r2SCAN+rVV10 run on Y3NTe3 [P21/c] finished: mean electron mass = 1.10 electron masses
r2SCAN meta-GGA run on tetragonal GaZn4Cu [I4/mcm] finished: energy of formation = 0.00 eV per atom
r2SCAN meta-GGA run on orthorhombic Zn3CuRh2 [Cmmm] finished: nearest neighbours (Rh–Zn) = 2.51 Å, nearest neighbours (Cu–Zn) = 2.57 Å
r2SCAN+rVV10 run on orthorhombic BiSn2In [Pmmn] (remark: metallic, and in good metals electrons carry most of the heat) finished: bulk over shear modulus = 2.20, longitudinal sound speed = 3.24 km/s, transverse sound speed = 1.72 km/s, mean sound speed = 1.92 km/s, Debye temperature = 188 K, minimum lattice thermal conductivity = 0.40 W/(m K)